* trigonal barium disilicide (space group P-3m1, No. 164), -2.25% biaxial strain in the (11-20) plane: PBEsol (remark: doubtful) orientation-averaged ρλ product 18.89 10⁻¹⁶ Ω m²
* InLaMgSr (space group P4mm, No. 99): PBEsol orientation-averaged ρλ product 27.02 10⁻¹⁶ Ω m², (ρλ)_ab 28.43 10⁻¹⁶ Ω m², ρ × λ parallel to the c axis 24.58 10⁻¹⁶ Ω m², Poisson's ratio from the Hill-averaged bulk and shear moduli 0.289, longitudinal sound velocity v<sub>l</sub> (polycrystalline) 3.369 km s⁻¹, polycrystalline shear wave velocity 1.835 km s⁻¹
* ZrPt2Cu (space group I4/mmm): PBEsol orientation-averaged ρλ product 13.06 10⁻¹⁶ Ω m², (ρλ)_ab 15.93 10⁻¹⁶ Ω m², ρ × λ parallel to the c axis 9.611 10⁻¹⁶ Ω m², Poisson's ratio from the Hill-averaged bulk and shear moduli 0.331, longitudinal sound velocity v<sub>l</sub> (polycrystalline) 4.691 km s⁻¹, polycrystalline shear wave velocity 2.358 km s⁻¹
* AuPtLa<sub>2</sub> (space group R3m, No. 160): PBEsol orientation-averaged ρλ product 23.94 10⁻¹⁶ Ω m², (ρλ)_ab 21.58 10⁻¹⁶ Ω m², ρ × λ parallel to the c axis 30.62 10⁻¹⁶ Ω m², Poisson's ratio from the Hill-averaged bulk and shear moduli 0.370, longitudinal sound velocity v<sub>l</sub> (polycrystalline) 3.112 km s⁻¹, polycrystalline shear wave velocity 1.415 km s⁻¹
* MoPt2Ag (space group P4/mmm): PBEsol orientation-averaged ρλ product 9.412 10⁻¹⁶ Ω m², (ρλ)_ab 8.786 10⁻¹⁶ Ω m², ρ × λ parallel to the c axis 10.98 10⁻¹⁶ Ω m², Poisson's ratio from the Hill-averaged bulk and shear moduli 0.311, longitudinal sound velocity v<sub>l</sub> (polycrystalline) 4.685 km s⁻¹, polycrystalline shear wave velocity 2.453 km s⁻¹
* Rh<sub>2</sub>HfLa (space group P4/mmm, No. 123): SG4 orientation-averaged ρλ product 10.38 10⁻¹⁶ Ω m², (ρλ)_ab 10.45 10⁻¹⁶ Ω m², ρ × λ parallel to the c axis 10.23 10⁻¹⁶ Ω m², Poisson's ratio from the Hill-averaged bulk and shear moduli 0.381, longitudinal sound velocity v<sub>l</sub> (polycrystalline) 3.970 km s⁻¹, polycrystalline shear wave velocity 1.741 km s⁻¹
* ZnRh<sub>2</sub>Mo (space group I4/mmm, No. 139): PBEsol orientation-averaged ρλ product 12.51 10⁻¹⁶ Ω m², (ρλ)_ab 12.59 10⁻¹⁶ Ω m², ρ × λ parallel to the c axis 12.34 10⁻¹⁶ Ω m², Poisson's ratio from the Hill-averaged bulk and shear moduli 0.348, longitudinal sound velocity v<sub>l</sub> (polycrystalline) 5.758 km s⁻¹, polycrystalline shear wave velocity 2.780 km s⁻¹
* InCuPd<sub>2</sub> (space group I4/mmm, No. 139): PBEsol orientation-averaged ρλ product 10.91 10⁻¹⁶ Ω m², (ρλ)_ab 14.17 10⁻¹⁶ Ω m², ρ × λ parallel to the c axis 7.469 10⁻¹⁶ Ω m², Poisson's ratio from the Hill-averaged bulk and shear moduli 0.353, longitudinal sound velocity v<sub>l</sub> (polycrystalline) 4.645 km s⁻¹, polycrystalline shear wave velocity 2.213 km s⁻¹
* CuCdPt<sub>2</sub> (space group P4mm, No. 99): PBEsol orientation-averaged ρλ product 8.609 10⁻¹⁶ Ω m², (ρλ)_ab 7.492 10⁻¹⁶ Ω m², ρ × λ parallel to the c axis 12.27 10⁻¹⁶ Ω m², Poisson's ratio from the Hill-averaged bulk and shear moduli 0.352, longitudinal sound velocity v<sub>l</sub> (polycrystalline) 4.095 km s⁻¹, polycrystalline shear wave velocity 1.959 km s⁻¹
* NiCaSi<sub>2</sub> (space group R-3m, No. 166): PBEsol orientation-averaged ρλ product 15.24 10⁻¹⁶ Ω m², (ρλ)_ab 13.40 10⁻¹⁶ Ω m², ρ × λ parallel to the c axis 21.03 10⁻¹⁶ Ω m², Poisson's ratio from the Hill-averaged bulk and shear moduli 0.258, longitudinal sound velocity v<sub>l</sub> (polycrystalline) 6.529 km s⁻¹, polycrystalline shear wave velocity 3.731 km s⁻¹
* IrRh2Zn (space group I-4m2): PBEsol orientation-averaged ρλ product 10.22 10⁻¹⁶ Ω m², (ρλ)_ab 9.291 10⁻¹⁶ Ω m², ρ × λ parallel to the c axis 12.76 10⁻¹⁶ Ω m², Poisson's ratio from the Hill-averaged bulk and shear moduli 0.310, longitudinal sound velocity v<sub>l</sub> (polycrystalline) 5.433 km s⁻¹, polycrystalline shear wave velocity 2.848 km s⁻¹
* Ru<sub>2</sub>ZrSc (space group P4/mmm, No. 123): PBEsol orientation-averaged ρλ product 11.48 10⁻¹⁶ Ω m², (ρλ)_ab 10.80 10⁻¹⁶ Ω m², ρ × λ parallel to the c axis 13.13 10⁻¹⁶ Ω m², Poisson's ratio from the Hill-averaged bulk and shear moduli 0.301, longitudinal sound velocity v<sub>l</sub> (polycrystalline) 5.796 km s⁻¹, polycrystalline shear wave velocity 3.095 km s⁻¹
* PtYP<sub>2</sub> (space group I-4m2, No. 119): PBEsol orientation-averaged ρλ product 17.10 10⁻¹⁶ Ω m², (ρλ)_ab 18.09 10⁻¹⁶ Ω m², ρ × λ parallel to the c axis 15.41 10⁻¹⁶ Ω m², Poisson's ratio from the Hill-averaged bulk and shear moduli 0.289, longitudinal sound velocity v<sub>l</sub> (polycrystalline) 5.335 km s⁻¹, polycrystalline shear wave velocity 2.906 km s⁻¹
* Pd<sub>2</sub>GeSi (space group P4mm, No. 99): PBEsol orientation-averaged ρλ product 14.78 10⁻¹⁶ Ω m², (ρλ)_ab 16.59 10⁻¹⁶ Ω m², ρ × λ parallel to the c axis 12.14 10⁻¹⁶ Ω m², Poisson's ratio from the Hill-averaged bulk and shear moduli 0.361
* InZnHfSc (space group P4mm, No. 99): PBEsol orientation-averaged ρλ product 19.29 10⁻¹⁶ Ω m², (ρλ)_ab 16.20 10⁻¹⁶ Ω m², ρ × λ parallel to the c axis 31.14 10⁻¹⁶ Ω m², Poisson's ratio from the Hill-averaged bulk and shear moduli 0.322, longitudinal sound velocity v<sub>l</sub> (polycrystalline) 4.116 km s⁻¹, polycrystalline shear wave velocity 2.110 km s⁻¹
* NbWC (space group P3m1): PBEsol orientation-averaged ρλ product 10.69 10⁻¹⁶ Ω m², (ρλ)_ab 11.38 10⁻¹⁶ Ω m², ρ × λ parallel to the c axis 9.533 10⁻¹⁶ Ω m², Poisson's ratio from the Hill-averaged bulk and shear moduli 0.258, longitudinal sound velocity v<sub>l</sub> (polycrystalline) 6.370 km s⁻¹, polycrystalline shear wave velocity 3.637 km s⁻¹
* CsCl-type IrY: PBEsol orientation-averaged ρλ product 21.10 10⁻¹⁶ Ω m²
* CuRh<sub>2</sub>Nb (space group P4/mmm, No. 123): PBEsol orientation-averaged ρλ product 22.15 10⁻¹⁶ Ω m², (ρλ)_ab 21.14 10⁻¹⁶ Ω m², ρ × λ parallel to the c axis 24.49 10⁻¹⁶ Ω m², Poisson's ratio from the Hill-averaged bulk and shear moduli 0.307, longitudinal sound velocity v<sub>l</sub> (polycrystalline) 6.000 km s⁻¹, polycrystalline shear wave velocity 3.169 km s⁻¹
* AgGa2Ge (space group P4/mmm): r2SCAN (remark: doubtful: it relaxed to a cell whose proportions differ from the given one's by over 8%) orientation-averaged ρλ product 8.075 10⁻¹⁶ Ω m², (ρλ)_ab 8.471 10⁻¹⁶ Ω m², ρ × λ parallel to the c axis 7.385 10⁻¹⁶ Ω m², Poisson's ratio from the Hill-averaged bulk and shear moduli 0.470, longitudinal sound velocity v<sub>l</sub> (polycrystalline) 3.280 km s⁻¹, polycrystalline shear wave velocity 0.779 km s⁻¹
* Al<sub>2</sub>TiSi (space group I4/mmm, No. 139): PBEsol orientation-averaged ρλ product 15.12 10⁻¹⁶ Ω m², (ρλ)_ab 15.52 10⁻¹⁶ Ω m², ρ × λ parallel to the c axis 14.38 10⁻¹⁶ Ω m², Poisson's ratio from the Hill-averaged bulk and shear moduli 0.206, longitudinal sound velocity v<sub>l</sub> (polycrystalline) 8.155 km s⁻¹, polycrystalline shear wave velocity 4.964 km s⁻¹
* ZnSrBa<sub>2</sub> (space group P4/mmm, No. 123): PBEsol orientation-averaged ρλ product 19.72 10⁻¹⁶ Ω m², (ρλ)_ab 17.61 10⁻¹⁶ Ω m², ρ × λ parallel to the c axis 25.93 10⁻¹⁶ Ω m², Poisson's ratio from the Hill-averaged bulk and shear moduli 0.221, longitudinal sound velocity v<sub>l</sub> (polycrystalline) 2.628 km s⁻¹, polycrystalline shear wave velocity 1.573 km s⁻¹
* NiRu<sub>2</sub> (space group I4/mmm, No. 139): PBEsol orientation-averaged ρλ product 4.969 10⁻¹⁶ Ω m², (ρλ)_ab 4.235 10⁻¹⁶ Ω m², ρ × λ parallel to the c axis 7.603 10⁻¹⁶ Ω m², Poisson's ratio from the Hill-averaged bulk and shear moduli 0.271, longitudinal sound velocity v<sub>l</sub> (polycrystalline) 6.554 km s⁻¹, polycrystalline shear wave velocity 3.676 km s⁻¹
* CaLaSe2 (space group R-3m): PBEsol orientation-averaged ρλ product 19.66 10⁻¹⁶ Ω m², (ρλ)_ab 18.49 10⁻¹⁶ Ω m², ρ × λ parallel to the c axis 22.52 10⁻¹⁶ Ω m², Poisson's ratio from the Hill-averaged bulk and shear moduli 0.266, longitudinal sound velocity v<sub>l</sub> (polycrystalline) 4.519 km s⁻¹, polycrystalline shear wave velocity 2.552 km s⁻¹
* InSc<sub>2</sub>O (space group R-3m, No. 166): PBEsol orientation-averaged ρλ product 19.54 10⁻¹⁶ Ω m², (ρλ)_ab 14.41 10⁻¹⁶ Ω m², ρ × λ parallel to the c axis 67.62 10⁻¹⁶ Ω m², Poisson's ratio from the Hill-averaged bulk and shear moduli 0.227, longitudinal sound velocity v<sub>l</sub> (polycrystalline) 6.057 km s⁻¹, polycrystalline shear wave velocity 3.600 km s⁻¹